Computed values

DFT-r2SCAN gives tetragonal NbAl3 (niobium trialuminide) (space group I4/mmm) (TiAl3-type (D022) structure, pulled in tension along [100] under a constant hydrostatic pressure of 4 GPa, other stresses allowed to relax, with stress and strain zeroed at the pressurized state) a d(Nb–Al) of the most stretched bond at tensile strain ε = 0% of 2.848 angstrom, a d(Nb–Al) of the most stretched bond at tensile strain ε = 1% of 2.860 angstrom, a d(Nb–Al) of the most stretched bond at tensile strain ε = 2.5% of 2.878 angstrom, a d(Nb–Al) of the most stretched bond at tensile strain ε = 5% of 2.911 angstrom, a d(Nb–Al) of the most stretched bond at tensile strain ε = 7.5% of 2.946 angstrom and a d(Nb–Al) of the most stretched bond at tensile strain ε = 10% of 2.982 angstrom.